amorphous InGaZnO4 (cooled at 270 K/ps), O atom (bonded to 1 In, 1 Ga and 2 Zn at 1.93 to 2.19 Å), defect-free, quenched sample 1 / r2SCAN with semicore states (remark: such values missed their lab check; a learned potential made the glass) / quadrupole coupling C_Q of ¹⁷O 1.28 MHz
α-cristobalite SiO2(101) with 4.9 single silanols per nm², etch step (*O)3Si(OH) + H2O(g) → (*O)2Si(OH)2 + *OH (H2O breaking the Si-O back bond, with a neighbouring group of the surface as the proton's relay), 1.63 nm² cell / HSE06-D3(BJ)//r2SCAN+rVV10 (remark: r2SCAN+rVV10 missed its lab check on barriers; a higher saddle may lie on the way; a lower path may exist) / activation barrier (from the adsorbed state) 2.48 eV / transition-state energy (relative to the separated reactants) 1.76 eV / reverse barrier 1.15 eV
bare Si(001)-2×1, band of the antisymmetric deformation of SnH3 bonded to Si (2 modes per cell) at the reacting site after the step SnH4(g) → SnH3* + H* (at the two atoms of one dimer (bare Si and bare Si)), 2.4 nm² supercell / rev-vdW-DF2 (remark: not checked against measurements; the product may have lower forms) / infrared intensity (per cell, field normal to the surface) 8.1 km/mol
Ru(EtCp)(dmpd) adsorbed on Ru(10-15) precovered with 11.8 H per nm², 1.69 nm² cell, dmpd: 2,4-dimethylpentadienyl / RPBE//rev-vdW-DF2 (remark: the same calculation in rev-vdW-DF2 missed its lab check on clean surfaces) / adsorption energy (negative if bound) 0.14 eV / change in adsorption energy from the clean surface (positive if weaker) 1.68 eV